Relaxed structures from a DFT study of the gas-phase ligand exchange InHCl2 + SiH4 → InH2Cl + SiH3Cl

They can include metastable forms and fragments. Learned potentials proposed many of the starting structures.

The products' complex (2 Cl, 5 H, 1 In and 1 Si atoms, singlet), relaxed in ωB97X-D3(BJ):
9
pbc="F F F"
In -1.896 0.737 -0.071
Cl 0.178 -0.38 -1.544
Cl -1.283 -0.637 1.757
H -3.188 0.095 -0.977
Si 1.612 -0.511 -0.013
H 1.438 0.672 0.847
H 1.432 -1.8 0.673
H 2.899 -0.463 -0.741
H -1.193 2.286 0.069
